Computed values

[DFT-r2SCAN] a-InGaZnO₄ obtained at a quenching rate of 3 K ps⁻¹, Ga atom (bonded to 4 O; 3.60 Å from the defect) at an O vacancy holding one H (charge -1; as H on metal; the missing O was bonded to 1 In and 2 Ga; nearest metals Ga at 1.6 Å, In at 1.6 Å, Ga at 2.2 Å, In at 3.1 Å and Ga at 3.6 Å) (remark: not checked against measurements; a learned potential made the glass; metals trap two of the electrons, and in HSE06 such forms are almost never as stable as charge +1; without the cell's charged background, about 0.2 eV higher per unit of positive charge; with the core hole its sign may differ): initial-state Ga 1s core-level binding energy shift relative to the Ga average in the defect-free film = -0.13 eV, Ga 1s binding energy shift without final-state effects, relative to the same atom in the absence of the defect = -0.12 eV